Calculated properties

Within r²SCAN on HSE06 geometries, the (Ag_Zn + N_O) complex in wurtzite ZnO (charge 0, spin 1, about C1 symmetry, nucleus: Zn with 3 O at 1.95 to 1.98 Å and 1 N at 1.97 Å, 1.97 Å from the atom with the most spin) (remark: the ground state is unsure) is found to have a ⁶⁷Zn quadrupolar coupling constant CQ of 6.09 MHz and a Voronoi spin population of the atom of 0.029 electrons.